compound; space group; system; method; remark; result
Si(111), with one H on each top Si atom; -; "etch step (*Si)2SiI2 → the surface without it + SiI2(g) (SiI2 leaving; once the site has reacted with 1 HI), 1.15 nm² cell"; rev-vdW-DF2//r2SCAN+rVV10; "r2SCAN+rVV10 missed its lab check on barriers; the saddle may be that of another motion"; "E_act 2.03 eV; overall energy barrier (largest increase from any state to a subsequent one, including desorption) 2.61 eV"
bilayer of GaSe-type Ga2SSe (S-Ga-Ga-Se from the bottom) on PtSe2 in AbC BccB stacking; -; sites labeled bottom to top, uppercase for anions and lowercase for cations, strained to the same lattice parameter; r2SCAN+rVV10; not checked against measurements; calculated band gap 1.5 eV
gaseous Co(CF3)(CO)3; -; name: tricarbonyl(trifluoromethyl)cobalt; binary-encounter-Bethe (BEB) theory on G0W0 levels//ωB97X-D3(BJ); "not checked against measurements; a ground state's spin is unsure"; "k_ion (Maxwellian electrons, k_BT = 2 eV) 3e-16 m³/s; k_ion (Maxwellian electrons, k_BT = 3 eV) 2.2e-15 m³/s; k_ion (Maxwellian electrons, k_BT = 5 eV) 1.5e-14 m³/s; k_ion (Maxwellian electrons, k_BT = 10 eV) 9e-14 m³/s"
Q³ α-cristobalite SiO2(101) surface (4.9 SiOH nm⁻²); -; "band of the O-H stretch of hydrogen-bonded OH bonded to Si (one mode per cell) at the reacting site before the step O-Ru(EtCp)* + N2H4 → O-Ru(NHNH2)* + EtCpH (earlier: Ru(EtCp)(dmpd) binds at O-H and loses dmpd as Hdmpd; dmpd = 2,4-dimethylpentadienyl), 1.6 nm² surface cell"; PBEsol; "not checked against measurements; another conformer than in r2SCAN+rVV10"; I_IR per cell (E ⊥ surface) 39 km/mol
amorphous Ta2O5 with 4.7 OH per nm²; -; etch step HF(g) → F (on 1 Ta) + H (on 1 OH) (HF splitting its H-F bond, starting over Ta and O), 1.27 nm² cell; r2SCAN+rVV10; "one patch of a glass that a learned potential made; the surface is metastable, as it has a lower form"; fluorine–hydrogen separation in the transition state for the bond that breaks 1.04 angstrom
bare TiN(100); -; one impact of a neutral 50 eV Ar atom, incident at 75° from the normal, on a line that passes 1.63 Å from N at the top and 1.45 Å from Ti 0.2 Å below the top, slab at 0 K, depths below the host's highest atom, negative above it; r2SCAN molecular dynamics; one trajectory, not a mean; "depth coordinate of the projectile at time 26 fs -3.09 angstrom; depth coordinate of the projectile at time 30.2 fs -2.92 angstrom; depth coordinate of the projectile at time 59.7 fs -1.87 angstrom; depth coordinate of the projectile at time 60.5 fs -1.86 angstrom; depth coordinate of the projectile at time 86.1 fs -1.93 angstrom; depth coordinate of the projectile at time 121.4 fs -3.05 angstrom"
GaF3(01-12) at its fivefold site; -; reaction Ga(C2H5)* + F* + Zn(C2H5)2(g) → Ga(C2H5)2* + ZnF(C2H5)(g) at a top Ga atom (originally bonded to 5 F), 2.01 nm² cell; RPBE//r2SCAN+rVV10; "not checked against measurements; a state may be metastable"; ligand uptake energy (negative = exothermic) -0.03 eV
corundum (aluminium oxide); -; Cl-C pair (Cl(O)–C(Al)), charge +1, spin 1/2, about C1 symmetry, nucleus: O with 1 C at 1.35 Å and 2 Al at 1.87 to 2.17 Å, 1.35 Å from the atom with the most spin; r2SCAN on HSE06 geometries; in a test radical the isotropic part was over 25% off the all-electron value; "¹⁷O Fermi contact term -30.6 MHz; uniaxial hyperfine constant b of the oxygen-17 nucleus (A∥ = a + 2b) -10.7 MHz"
CCHCHC on the (111) surface of rhodium precovered with 4.0 CO species per nm²; -; supercell area of 1.01 nm²; optB88-vdW//rev-vdW-DF2; the same calculation in rev-vdW-DF2 missed its lab check on clean surfaces; "formation energy ΔE_f with respect to gaseous CH4 and H2 4.12 eV; coverage-induced change in adsorption energy from the clean surface (positive if weaker) -0.01 eV"
amorphous In-Zn-O with In:Zn = 2:1; -; "O atom (bonded to 4 In; 2.67 Å from the defect) at an O vacancy with one H 2.5 Å away (charge -1; as H on metal; the missing O was bonded to 4 In; the metals nearest to the vacant site are In at 1.6 Å, In at 1.9 Å, In at 2.4 Å, In at 2.6 Å and Zn at 3.6 Å)"; HSE06 on r2SCAN geometries; "such values missed their lab check; a learned potential made the glass; it may ionize in a larger cell; metals trap two of the electrons, and in HSE06 such forms are almost never as stable as charge +1"; C_Q(¹⁷O) -2.31 MHz
reaction Ti(CH3NCH2)(N(CH3)2)3* → Ti(N(CH3)2)3* + CH3NCH2* on Si/Ti-terminated Ti5Si3(0001); -; -; RPBE//rev-vdW-DF2; "this method puts whole depositions too far uphill; the program warned about an electronic state"; reaction energy E_rxn, non-interacting separate adsorbates -1.16 eV
hydrogen interstitial (H_i) in a-In-W-Zn-O with In:W:Zn = 3:1:2; -; mean value over the sites; r²SCAN; "a learned potential made the glass; not checked against measurements; in r2SCAN it would probably ionise first at some sites"; minimum single-hop migration barrier of H among metal sites, q = -1 0.89 eV
HZO; No. 7; Au substitutional on Hf (Au(Hf)), polar orthorhombic phase, Hf and Zr in alternate (001) planes, charge 0, spin 1/2, about C1 symmetry, nucleus: O with 2 Zr at 2.07 to 2.16 Å and 1 Hf at 2.12 Å, 4.45 Å from the atom with the most spin; r2SCAN on HSE06 geometries; in a test radical the isotropic part was over 25% off the all-electron value; "¹⁷O Fermi contact term -20.9 MHz; uniaxial hyperfine constant b of the oxygen-17 nucleus (A∥ = a + 2b) -9.03 MHz"
hexagonal La2O3; P-3m1; Fe on La's site, charge +1, spin 3, about Cs symmetry, nucleus: La with 7 O at 2.31 to 2.68 Å, 5.97 Å from the atom with the most spin; HSE06; "hardly checked against measurements for such a metal; the isotropic part lacks core polarization"; "¹³⁹La isotropic hyperfine coupling constant -0.41 MHz; anisotropic HF constant b of ¹³⁹La (defined by A∥ = a + 2b) 4.42 MHz"
AlHf; No. 63; vacancy-C pair (V(Hf)–C(i)); RPBE; "not checked against measurements; a lower pair with a displaced host atom isn't counted; only metastable, as the same atoms are lower as a pair"; "defect formation energy relative to the lowest-energy C site at the Hf-rich limit where a native defect becomes spontaneous 3.54 eV; defect formation energy relative to the lowest-energy C site at the Al-rich limit where a native defect becomes spontaneous 2.36 eV; formation energy relative to the most stable C site, at the midpoint of the chemical potential range 2.95 eV"
Ge(100)-2×1 with the dangling bond of every dimer atom saturated by one H; -; etch step (*Ge)2(*GeH)GeF + F2(g) → (*Ge)2GeF2 + *GeHF (F2 breaking the Ge-Ge dimer bond), cell area 1.28 nm²; r2SCAN+rVV10; -; "shorter newly formed Ge-F bond length in the product 1.74 angstrom; d_FS(Ge-F), longer of two new bonds 1.79 angstrom"